DFT results

Calculations on TiGaB (space group P-6m2) (+0.5% biaxial strain parallel to (0001)) with PBEsol yield a minimum optical phonon frequency ω_min at the Γ point (imaginary modes negative) of 127.8 1/cm.
Calculations on Ca3MgCu2 (space group P4/mmm) (+0.5% biaxial strain parallel to (100)) with PBEsol yield a minimum optical phonon frequency ω_min at the Γ point (imaginary modes negative) of 70.32 1/cm.
With PBEsol, we obtain for Cu2Ga2Se3S (space group C2) a minimum optical phonon frequency ω_min at the Γ point (imaginary modes negative) of 65.15 1/cm.
Calculations on Pb3SnS4 (space group R-3m) (+2.4% biaxial strain parallel to (0001)) with LDA yield a minimum optical phonon frequency ω_min at the Γ point (imaginary modes negative) of -48.57 1/cm.
With HSE06, we obtain for Pd7Ir (space group Fm-3m) a minimum optical phonon frequency ω_min at the Γ point (imaginary modes negative) of 97.90 1/cm.
With Stillinger-Weber (force field), we obtain for CdHgZn2S4 (space group R3m) (-4.5% axial strain along [11-20] at fixed cross-section) a minimum optical phonon frequency ω_min at the Γ point (imaginary modes negative) of 51.02 1/cm.
With MACE-MPA-0 (machine-learned potential), we obtain for BaLaNO (space group R3m) (+1.5% biaxial strain parallel to (10-10)) a minimum optical phonon frequency ω_min at the Γ point (imaginary modes negative) of 31.78 1/cm.
Calculations on FeSi (space group P6/mmm) with HISS (remark: doubtful) yield a minimum optical phonon frequency ω_min at the Γ point (imaginary modes negative) of 178.6 1/cm.
With MACE-MPA-0 (machine-learned potential), we obtain for Pb3ZrTi2O9 (space group P4mm) a minimum optical phonon frequency ω_min at the Γ point (imaginary modes negative) of 16.18 1/cm.
With MACE-MPA-0 (machine-learned potential), we obtain for K2AgIrCl6 (space group P-3m1) (-0.5% uniaxial strain along [1-100]) a minimum optical phonon frequency ω_min at the Γ point (imaginary modes negative) of -29.10 1/cm.
With rVV10, we obtain for SnHgSe2 (space group R3m) a minimum optical phonon frequency ω_min at the Γ point (imaginary modes negative) of 20.86 1/cm.
With PBE0+SOC, we obtain for NbIrSi (space group F-43m) (fixed NbIrGe cell) a minimum optical phonon frequency ω_min at the Γ point (imaginary modes negative) of 222.9 1/cm.
Calculations on CsRbK2Au2Sb2 (space group Pm) with r2SCAN yield a minimum optical phonon frequency ω_min at the Γ point (imaginary modes negative) of 32.49 1/cm, a ⟨ε∞⟩ of 6.572 and a directionally averaged long-wavelength refractive index of 2.564.
Calculations on Hf2VIrO8 (space group Cmm2) with PET-OMAD-S (machine-learned potential) yield a minimum optical phonon frequency ω_min at the Γ point (imaginary modes negative) of -41.32 1/cm.
With PBEsol, we obtain for CsHS (space group P2_1/m) a minimum optical phonon frequency ω_min at the Γ point (imaginary modes negative) of 14.36 1/cm, a ⟨ε∞⟩ of 2.985 and a directionally averaged long-wavelength refractive index of 1.728.
With PBEsol, we obtain for Ba3PtO4 (space group I4/mmm) (+0.5% biaxial strain parallel to (001)) a minimum optical phonon frequency ω_min at the Γ point (imaginary modes negative) of 24.65 1/cm, a ⟨ε∞⟩ of 5.651, a directionally averaged long-wavelength refractive index of 2.377 and a signed birefringence (nε − nω) of -0.239.
Calculations on LaMg (space group Cmcm) (on the lattice of LaIn) with PBEsol yield a minimum optical phonon frequency ω_min at the Γ point (imaginary modes negative) of 43.43 1/cm.
Calculations on anatase HfO2 (space group I4_1/amd) with PBEsol yield a minimum optical phonon frequency ω_min at the Γ point (imaginary modes negative) of 112.9 1/cm.
Calculations on MgHg2ZnTe4 (space group P3m1) with PBEsol yield a minimum optical phonon frequency ω_min at the Γ point (imaginary modes negative) of 18.53 1/cm.
Calculations on HgZn4Se4Te (space group Imm2) with Stillinger-Weber (force field) yield a minimum optical phonon frequency ω_min at the Γ point (imaginary modes negative) of 44.31 1/cm.
With PET-OMat-S (machine-learned potential), we obtain for Cs2LiAlCl6 (space group P-3m1) a minimum optical phonon frequency ω_min at the Γ point (imaginary modes negative) of 33.96 1/cm.
Calculations on Hf2WCu (space group P4/mmm) with PBEsol yield a minimum optical phonon frequency ω_min at the Γ point (imaginary modes negative) of 95.93 1/cm.
Calculations on VPd2Au (space group P4/mmm) (+0.75% uniaxial strain along [100]) with SevenNet-0 (machine-learned potential) yield a minimum optical phonon frequency ω_min at the Γ point (imaginary modes negative) of 74.39 1/cm.
Calculations on AgIn2NiBiSb (space group C2) (at 2 GPa) with PBEsol yield a minimum optical phonon frequency ω_min at the Γ point (imaginary modes negative) of 33.88 1/cm.